Simulation summary

compound & space group & system & functional & remark & result \\
\hline
C10H14O4Pt & P-1 & at 2 GPa & HSE06+D3 & - & distance from platinum to the furthest atom in its first coordination sphere 1.979 Å; volume change -10.95 % \\
Ta2RuPt & Cmmm, No. 65 & - & r²SCAN & - & distance from platinum to the furthest atom in its first coordination sphere 2.921 Å \\
Ir4Pt6Ni2CuAu3 & P1, No. 1 & P = 3 GPa & r²SCAN & - & distance from platinum to the furthest atom in its first coordination sphere 2.948 Å; volume change -1.174 % \\
LaPtAu2 & C2/c, No. 15 & uniaxially strained by +2.4% along [100] & r²SCAN & - & distance from platinum to the furthest atom in its first coordination sphere 3.187 Å; ⟨ε⊥⟩ -0.889 % \\
TaPtSi & Pnma & +0.75% biaxial strain in the (001) plane & r²SCAN & - & distance from platinum to the furthest atom in its first coordination sphere 2.516 Å; ε⊥ (normal to the (001) plane) -0.721 % \\
SnPt2Se6 & C2/m, No. 12 & uniaxially strained by -0.5% along [010] & r2SCAN+D3(BJ) & - & distance from platinum to the furthest atom in its first coordination sphere 2.517 Å; ⟨ε⊥⟩ 0.140 % \\
Ti2Pt3Ni3 & Pmmm, No. 47 & uniaxially strained by -1% along [010] & r²SCAN & - & distance from platinum to the furthest atom in its first coordination sphere 2.723 Å; ⟨ε⊥⟩ 0.350 % \\
Fe8Pt6CoPd & P-1 & at 20 GPa & r²SCAN & - & distance from platinum to the furthest atom in its first coordination sphere 2.738 Å; volume change -7.709 % \\
MnPt2Al & Cmmm, No. 65 & biaxially strained by +2% in the (010) plane & PBEsol & not the ground state & distance from platinum to the furthest atom in its first coordination sphere 2.900 Å; ε⊥ (normal to the (010) plane) -2.390 % \\
CrPtPdNi & P2/m, No. 10 & biaxially strained by +0.8% in the (010) plane & PBEsol & - & distance from platinum to the furthest atom in its first coordination sphere 2.696 Å; ε⊥ (normal to the (010) plane) -0.615 % \\
Mg2Pt4B & Cmmm & -1% biaxial strain in the (001) plane & r²SCAN & - & distance from platinum to the furthest atom in its first coordination sphere 2.120 Å; ε⊥ (normal to the (001) plane) 0.705 % \\
Pt6Cu8SnPb & P-1, No. 2 & biaxially strained by -1% in the (001) plane & r²SCAN & - & distance from platinum to the furthest atom in its first coordination sphere 2.847 Å; ε⊥ (normal to the (001) plane) 1.130 % \\
Ti3Co3NiPtAl2 & Cm, No. 8 & uniaxially strained by -3.6% along [010] & r²SCAN & - & distance from platinum to the furthest atom in its first coordination sphere 3.263 Å; ⟨ε⊥⟩ 1.190 % \\
Pt5Cu7 & Cm, No. 8 & biaxially strained by -3% in the (001) plane & r²SCAN & - & distance from platinum to the furthest atom in its first coordination sphere 2.813 Å; ε⊥ (normal to the (001) plane) 4.317 % \\
Fe2Pt2Ni3 & Cmmm, No. 65 & - & PBEsol & - & distance from platinum to the furthest atom in its first coordination sphere 2.768 Å \\
Mo3Pt5 & Pmm2, No. 25 & uniaxially strained by +3.6% along [100] & r²SCAN & - & distance from platinum to the furthest atom in its first coordination sphere 2.896 Å; ⟨ε⊥⟩ -1.245 % \\